optB88-vdW//rev-vdW-DF2 predicts that the reaction ZrCp2Cl2* + H* → ZrCp2Cl* + HCl* on Al-terminated D023-ZrAl3(110) (remark: this method puts whole depositions too far uphill) has an energy of reaction with all species adsorbed separately of 1.38 eV.

binary-encounter-Bethe (BEB) theory on Hartree-Fock orbitals with an ωB97M-V threshold predicts that gaseous InBr3(CO) (name: tribromo(carbonyl)indium) (remark: this method missed its lab check) has a peak electron-impact total ionization cross section (TICS) of 17.2 Å².

r²SCAN predicts that an O atom (bonded to 4 In; 3.84 Å from the defect) at interstitial H (charge -1; as H on metal; nearest metals In at 1.9 Å, In at 2.0 Å, In at 2.8 Å, In at 3.3 Å and In at 3.6 Å) in In2O3 in the amorphous phase (remark: not checked against measurements; a learned potential made the glass; usually not the lowest form at this charge; without the cell's charged background, about 0.2 eV higher per unit of positive charge; with the core hole its sign may differ) has an initial-state contribution to the O 1s binding energy shift from the average over O atoms in the defect-free film of -0.12 eV and an initial-state oxygen 1s core-electron binding energy minus that of the same atom without the defect of -0.06 eV.

rev-vdW-DF2 predicts that the reaction Co(iPr-amd)2* → Co(CH3CH(CH3)NC(CH2)NCH(CH3)CH3)(iPr-amd)* + H* on Si-terminated CoSi2(111) precovered with 2.0 N(CH3)2 per nm² (1.49 nm² cell, iPr-amd: N,N'-diisopropylacetamidinate) (remark: this method missed its lab check on clean surfaces' barriers) has an activation energy from the adsorbed reactant of 1.10 eV and a transition-state energy referenced to the vapour-phase reactant of -0.27 eV.

ωB97M-V/SMD//B3LYP-D4 predicts that the aqueous cleavage of the Si-N bond of the silicon-rich nitride cluster model Si(SiH3)3-NHSiH3 by HF (associative pathway, 3 additional explicit waters, etchant concentration 1 mol/L) (remark: this method missed its lab check; ωB97M-V's Si-N barriers are far below those from measured etch rates) has a Δ‡G at 25 °C (greatest increase from the reactants or any preceding local minimum) of 56.9 kJ/mol, a log10 of the Eyring rate constant per bond (s⁻¹) at 25 °C and 1 M etchant of 2.8 and a log_10 of the per-bond second-order Eyring rate constant (M⁻¹ s⁻¹) at 25 °C in the dilute limit of 2.8.

HSE06 gives Cu at the Ti position in anatase (titanium(IV) oxide) (N↑ − N↓ equivalent to 3 μB at q = 0 and 2 μB at q = -1) (remark: the same atoms are lower as another defect; the host also self-traps holes; from an extrapolated curve; such barriers missed their lab check, and real ones can be far lower) a classical hole capture barrier at charge -1 from the configuration coordinate diagram of 0.02 eV and a non-radiative hole-capture barrier by Marcus theory, starting from charge state -1 of 0.02 eV.

r2SCAN+rVV10 gives a single Ne atom on a freestanding 1H-MoSe2 monolayer with one Se vacancy in the top surface (at the saddle point for passage through the sheet) (remark: bonds of the sheet break open; new bonds form within the sheet) a largest harmonic wavenumber from the guest-only partial Hessian (sheet frozen) of 375 cm⁻¹, a 2nd highest guest harmonic frequency in the rigid-sheet approximation of 201 cm⁻¹ and an imaginary vibrational frequency along the pathway with the membrane atoms frozen of 150 cm⁻¹.

PBEsol on HSE06 geometries gives Mn at the Al position in 2H-aluminium nitride (charge +1, spin 3/2, about Cs symmetry, nucleus: Al with 4 N at 1.87 to 1.95 Å, 3.08 Å from the atom with the most spin) a ²⁷Al quadrupolar coupling constant of 7.26 MHz and a Voronoi atomic spin population ρ of 0.006 electrons.